Computed values

1. gas-phase reaction GeH(OCH$_{3}$)$_{3}$ + CH$_{3}$OH → Ge(OCH$_{3}$)$_{4}$ + H$_{2}$: ωB97M-V//ωB97X-D3(BJ) Eckart κ(T) for the highest transition state at T = 100 °C 4.1, Eckart κ(T) for the highest transition state at T = 200 °C 2.2, Eckart κ(T) for the highest transition state at T = 300 °C 1.7, Eckart κ(T) for the highest transition state at T = 400 °C 1.4